Calculated properties

[r2SCAN+U] Tl3CuCd2F9 (space group C2/m): principal EFG component V_zz at the Cu site = 28.9 ×10²¹ V/m², asymmetry parameter η of the Cu EFG tensor = 0.01, size of the Cu NMR quadrupolar coupling C_Q = 154 MHz, highest pure quadrupole resonance frequency of copper = 76.8 MHz, principal EFG component V_zz at the Cd site = 2.27 ×10²¹ V/m², asymmetry parameter η of the Cd EFG tensor = 0.18
[r2SCAN] Ta4ZnB (space group P4/mcc): principal EFG component V_zz at the Ta site = -8.29 ×10²¹ V/m², asymmetry parameter η of the Ta EFG tensor = 0.69, size of the Ta NMR quadrupolar coupling C_Q = 635 MHz, highest pure quadrupole resonance frequency of tantalum = 129 MHz, principal EFG component V_zz at the Zn site = 1.29 ×10²¹ V/m², asymmetry parameter η of the Zn EFG tensor = 0.00
[r2SCAN+rVV10] CsKCd2Cl6 (space group Cmcm): principal EFG component V_zz at the Cs site = -3.25 ×10²¹ V/m², asymmetry parameter η of the Cs EFG tensor = 0.77, size of the Cs NMR quadrupolar coupling C_Q = 0.270 MHz, highest pure quadrupole resonance frequency of cesium = 0.054 MHz, principal EFG component V_zz at the K site = 0.74 ×10²¹ V/m², asymmetry parameter η of the K EFG tensor = 0.40
[r2SCAN+rVV10] K3TlCe2S6 (space group C2/m): principal EFG component V_zz at the Tl site = 10.4 ×10²¹ V/m², asymmetry parameter η of the Tl EFG tensor = 0.54
[r2SCAN+rVV10] TiTe2 (space group R-3m): principal EFG component V_zz at the Ti site = -2.85 ×10²¹ V/m², asymmetry parameter η of the Ti EFG tensor = 0.00, size of the Ti NMR quadrupolar coupling C_Q = 17.0 MHz, highest pure quadrupole resonance frequency of titanium = 3.65 MHz, principal EFG component V_zz at the Te site = -12.4 ×10²¹ V/m², asymmetry parameter η of the Te EFG tensor = 0.00
[r2SCAN] Hf4BCS2 (space group P2/m): principal EFG component V_zz at the B site = 0.11 ×10²¹ V/m², asymmetry parameter η of the B EFG tensor = 0.23, size of the B NMR quadrupolar coupling C_Q = 0.107 MHz, highest pure quadrupole resonance frequency of boron = 0.054 MHz, principal EFG component V_zz at the C site = 0.34 ×10²¹ V/m², asymmetry parameter η of the C EFG tensor = 0.58
[r2SCAN] CaMgGa (space group Pmmn): principal EFG component V_zz at the Ca site = 0.23 ×10²¹ V/m², asymmetry parameter η of the Ca EFG tensor = 0.02, size of the Ca NMR quadrupolar coupling C_Q = 0.227 MHz, highest pure quadrupole resonance frequency of calcium = 0.049 MHz, principal EFG component V_zz at the Mg site = 0.70 ×10²¹ V/m², asymmetry parameter η of the Mg EFG tensor = 0.77
[r2SCAN] AgAsOF4 (space group P2_1/c): principal EFG component V_zz at the Ag site = -4.30 ×10²¹ V/m², asymmetry parameter η of the Ag EFG tensor = 0.76, principal EFG component V_zz at the As site = 5.99 ×10²¹ V/m², asymmetry parameter η of the As EFG tensor = 0.47, size of the As NMR quadrupolar coupling C_Q = 45.0 MHz, highest pure quadrupole resonance frequency of arsenic = 23.3 MHz
[r2SCAN] NiPt6Cu (space group C2/m): principal EFG component V_zz at the Ni site = -7.20 ×10²¹ V/m², asymmetry parameter η of the Ni EFG tensor = 0.42, size of the Ni NMR quadrupolar coupling C_Q = 28.2 MHz, highest pure quadrupole resonance frequency of nickel = 14.5 MHz, principal EFG component V_zz at the Cu site = 0.71 ×10²¹ V/m², asymmetry parameter η of the Cu EFG tensor = 0.49
[r2SCAN] Mn2Pd9As (space group P4/mmm): principal EFG component V_zz at the Mn site = 0.27 ×10²¹ V/m², asymmetry parameter η of the Mn EFG tensor = 0.00, size of the Mn NMR quadrupolar coupling C_Q = 2.13 MHz, highest pure quadrupole resonance frequency of manganese = 0.638 MHz, principal EFG component V_zz at the As site = 1.12 ×10²¹ V/m², asymmetry parameter η of the As EFG tensor = 0.00
[r2SCAN] CsTc(SO4)2 (space group P-3): principal EFG component V_zz at the Cs site = 4.90 ×10²¹ V/m², asymmetry parameter η of the Cs EFG tensor = 0.09, size of the Cs NMR quadrupolar coupling C_Q = 0.406 MHz, highest pure quadrupole resonance frequency of cesium = 0.087 MHz, principal EFG component V_zz at the Tc site = 20.0 ×10²¹ V/m², asymmetry parameter η of the Tc EFG tensor = 0.01
[r2SCAN+rVV10] Cs2RbSb2Br9 (space group P-3m1): principal EFG component V_zz at the Cs site = 0.38 ×10²¹ V/m², asymmetry parameter η of the Cs EFG tensor = 0.00, size of the Cs NMR quadrupolar coupling C_Q = 0.032 MHz, highest pure quadrupole resonance frequency of cesium = 0.007 MHz, principal EFG component V_zz at the Rb site = 0.154 ×10²¹ V/m², asymmetry parameter η of the Rb EFG tensor = 0.00